According to ωB97M-V/SMD//B3LYP-D4 with no outer waters, the aqueous conversion of [Cu(CH2N5)(H2O)5]⁺ (octahedral, doublet, ligand bound by 1 ring N) to [Cu(CH2N5)(H2O)4]⁺ (square pyramidal, doublet, ligand bound by 1 ring N) (balanced by liquid water; ligand, in any protonation state: 5-aminotetrazolate) (remark: not checked against measurements) has a standard Gibbs energy change at 25 °C of 1.8 kJ/mol.
At the r²SCAN+rVV10 level, ZrCl4 on free-standing single-layer h-BN (coverage 0.74 × 10¹⁴ cm⁻², molecular state) shows a shortest nonbonded distance from adsorbate Zr to surface N of 3.99 Å and a largest change in Zr-Cl bond length on adsorption of 0.003 Å.
According to RPBE+D4, interstitial F at the coincidence interface of Si-terminated CoSi2(111) with two sheets of graphene (1 solute per 1.10 nm², 3:7 surface-cell coincidence, twist 10.9°, graphene strain 0.1% and 0.1%) (remark: the same calculation in r2SCAN missed its lab check; an idealized interface, with no sites tried inside the graphene) has a Rice-Wang change in the work of separation per solute atom (negative if embrittling) (solute on the CoSi2 fracture surface) of -0.64 eV.
According to ωB97M-V//ωB97X-D3(BJ), gaseous BH2(OSiMe3) (name: (trimethylsiloxy)borane) has a O 2p share of the orbital emptied by vertical ionization of 33 %, a C 2p share of the orbital emptied by vertical ionization of 29 %, a H 1s share of the orbital emptied by vertical ionization of 24 %, a B 2p share of the orbital emptied by vertical ionization of 6 % and a root-mean-square radius of the orbital emptied by vertical ionization of 2.0 Å.
At the HSE06 ΔSCF on r²SCAN geometries level, an O atom (neighbours Ga at 1.89 Å (which has 4 O), In at 2.07 Å (4 O), In at 2.30 Å (6 O); 2.07 Å from the defect) at an O vacancy (charge +2; the missing O was bonded to 4 In; nearest metals In at 2.1 Å, In at 2.2 Å, In at 2.6 Å, In at 2.9 Å and In at 3.5 Å) in amorphous In-Ga-Zn oxide (In:Ga:Zn = 2:1:1) (remark: not checked against measurements; a learned potential made the glass; without the cell's charged background, about 0.2 eV higher per unit of positive charge) shows a core-level O 1s binding-energy shift (relative to its element's mean in the defect-free film) of 0.47 eV.
At the ωB97M-V//ωB97X-D3(BJ) level, the reactant complex of the gas-phase ligand exchange Rh(Me-amd)(CO)2 + BH3 → RhH(CO)2 + BH2N(C(CH3)(NCH3))(CH3) (singlet; Me-amd: N,N'-dimethylacetamidinate) (remark: not checked against measurements) shows an enthalpy at 298 K relative to the separated reactants of -119.5 kJ/mol.
According to r²SCAN+rVV10, SiMe3(NHSiMe3) adsorbed on fluorinated monoclinic HfO2(001), with 7.6 bridging F per nm² (coverage 0.95 × 10¹⁴ cm⁻², molecular state) (remark: one of several forms of this termination; the surface is metastable, as it has a lower form) has a net Bader charge on the adsorbate of 0.10 e and a vacuum level shift on adsorption of -0.76 eV.
According to optB88-vdW//r²SCAN+rVV10, the reaction MoO2Cl2 → MoO2Cl* + Cl* at a full inhibitor layer of benzotriazole (bound by benzotriazole → C6H5N3*; 2.0 per nm²) on bare Mo(110) (1.54 nm² cell) (remark: not checked against measurements; the inhibitors move aside, over an unknown barrier) has a reaction energy (from the separated reactants to the adsorbed products) of -2.38 eV.
According to r²SCAN+rVV10, polar orthorhombic (Pca21) ZrO2 with Nb on 12.5% of the cation sites and compensating vacancies on 3.12% of the cation sites (stress-free, one quasi-random Zr27Nb4O64 cell) (remark: not checked against measurements) has a mean optical permittivity of 5.18.
According to HSE06-D3(BJ)//r²SCAN+rVV10, the etch step (*N)SiF3 + F2(g) → *NF + SiF4(g) (F2 breaking the last Si-N back bond; once the site has reacted with 2 HF) on amorphous Si3N4 with surface concentrations [F] = 4.3 nm⁻² and [NH] = 4.3 nm⁻² (Si center with bond distances of 1.57, 1.58 and 1.58 Å to F and 1.67 Å to N before reaction, 1.67 Å bond cleaved, 1.16 nm² simulation cell) (remark: its edge-sharing tetrahedra may be unusually reactive; one patch of a glass that a learned potential made; one site of one small amorphous model; the surface is metastable, as it has a lower form) has a theoretical gap of the thin slab with its surface states (after the step, with any gaseous product gone) of 5.10 eV, a highest occupied level of the slab (after the step, with any gaseous product gone, relative to vacuum) of -6.93 eV and a lowest unoccupied level of the slab (after the step, with any gaseous product gone, relative to vacuum) of -1.83 eV.
According to HSE06 on r²SCAN geometries, an O atom (neighbours Ga at 1.98 Å (which has 5 O), In at 2.19 Å (5 O), Ga at 2.20 Å (6 O), In at 2.32 Å (4 O); 2.22 Å from the defect) at an O vacancy (charge +1; the missing O was bonded to 2 In and 1 Ga; nearest metals Ga at 1.9 Å, In at 2.1 Å, In at 2.4 Å, Ga at 3.0 Å and Ga at 3.4 Å) in a-InGaO (In:Ga = 1:2) (remark: a learned potential made the glass; this form is never the stable one in HSE06) has a net s spin on the atom (in its PAW sphere) of 0.006 electrons and a net p spin on the atom (in its PAW sphere) of 0.054 electrons.
According to LAK + Landauer transport, Ir substituting for Al at the asymmetric 52.2° grain boundary (3 -4 0)/(2 -11 10) (Σ75) in CsCl-type IrAl (lowest arrangement found, 5.95 antisite atoms per nm²) (remark: the same calculation in r2SCAN missed its lab check on pure metals' clean boundaries; includes any change in the boundary's own structure; may not be converged) has a specific resistance added to the clean boundary's of -0.1 fΩ m².
According to PBEsol on rescaled r²SCAN geometries (VASP), interstitial Cu at the triple Shockley stacking fault (5,3) on (0001) in SiC (space group P63mc) (4H polytype, Zhdanov numbers counted towards the Si face, charge +1) (remark: not checked against measurements; uncertain by about 0.01 eV from the potential step across the fault) has a segregation energy (on the lowest site in or beside the fault, negative if bound, from the side of the polar fault on which the guest's energy is lower) of 0.042 eV.
At the r²SCAN on HSE06 geometries level, a gallium vacancy in GaP (charge 0, spin 3/2, about Td symmetry, nucleus: Ga with 4 P at 2.36 Å, 5.95 Å from the atom with the most spin, mean of 12 alike) shows a net spin on the atom (in its Voronoi cell) of 0.000 electrons.
According to optB88-vdW//rev-vdW-DF2, Al3Sc(1 1 1) surface (space group #221) (remark: not checked against measurements) has a surface energy of 1.3 J/m².
At the a collision-limit estimate on r²SCAN-D4//PBE0-D3(BJ) level, the gas-phase reaction [AlH2Me]2 → 2 AlH2Me (remark: not checked against measurements) shows a log10 of an upper bound on the high-pressure rate constant in s⁻¹ (200 °C) of 0.6, a log10 of an upper bound on the high-pressure rate constant in s⁻¹ (300 °C) of 3.6 and a log10 of an upper bound on the high-pressure rate constant in s⁻¹ (400 °C) of 5.6.
According to r²SCAN+rVV10, AlMe3 adsorbed on Ge(111), with one H on each top Ge atom (coverage 0.80 per nm², intact) has a deformation energy of the surface of 0.02 eV, a deformation energy of the adsorbate of 0.04 eV, an interaction energy of the deformed adsorbate and surface of -0.51 eV and a nonlocal dispersion term of the adsorption energy of -0.25 eV.
According to HSE06 ΔSCF on r²SCAN+rVV10 geometries, a surface O atom (bonded to 3 Al; 1.3 Å below the surface's top heavy atom; one of 8 alike) of bare non-crystalline Al2O3 (remark: one small patch, and a learned potential made the glass) has a core-level O 1s binding energy (from the vacuum level, calibrated to one measured line) of 537.52 eV and a core-level O 1s binding-energy shift (relative to the substrate's own line) of 0.69 eV.
At the harmonic transition-state theory on rev-vdW-DF2 level, CH2CHCHC(ads) → CHCHCHC(ads) + H(ads) on Al-terminated θ-phase CuAl2(001) (remark: this method missed its lab check on barriers) shows a log10 of the forward rate constant in s⁻¹ (200 °C) of 0.1, a log10 of the forward rate constant in s⁻¹ (300 °C) of 2.4, a log10 of the forward rate constant in s⁻¹ (400 °C) of 4.0 and a log10 of the backward rate constant in s⁻¹ (300 °C, per site at unit coverages) of 7.0.
At the a collision-limit estimate on PBE0-D3(BJ) level, the gas-phase reaction P(CF3)3 → P(CF3)2 + CF3 (remark: not checked against measurements) shows a log10 of an upper bound on the high-pressure rate constant in s⁻¹ (200 °C) of -9.5, a log10 of an upper bound on the high-pressure rate constant in s⁻¹ (300 °C) of -4.3 and a log10 of an upper bound on the high-pressure rate constant in s⁻¹ (400 °C) of -0.7.
According to B3LYP-D4/C-PCM with no outer waters, aqueous [Zn(OH)2(H2O)3] (distorted trigonal bipyramidal, singlet) has a bond length from Zn to hydroxide of 1.919 Å, a shortest bond length from Zn to water of 2.169 Å and a longest bond length from Zn to water of 2.301 Å.
According to rev-vdW-DF2, the reaction SiCl2* → SiCl* + Cl* on Si-terminated NiSi2(111) (remark: this method missed its lab check) has an activation barrier from the adsorbed reactant of 0.19 eV and an energy of the transition state relative to the gas-phase reactant of -1.57 eV.
According to RPBE on rescaled r²SCAN geometries, an extra H atom in amorphous Ti35Al15N50 (in one cell, at the most stable site, with nearby atoms Al 1.72, Al 1.87, Ti 2.24 Å away, without zero-point energy) (remark: not checked against measurements; a learned potential made the glass) has a solution energy at the most stable site (per atom, from H2 gas) of -0.41 eV.
According to harmonic transition-state theory on rev-vdW-DF2, the dissociation of adsorbed C2H5 into adsorbed CH3CH and H on the N/Ti-terminated TiN(100) surface (remark: this method missed its lab check on barriers) has a log10 of the forward rate constant in s⁻¹ (200 °C) of -6.4, a log10 of the forward rate constant in s⁻¹ (300 °C) of -3.2, a log10 of the forward rate constant in s⁻¹ (400 °C) of -0.9 and a log10 of the backward rate constant in s⁻¹ (300 °C, per site at unit coverages) of 8.8.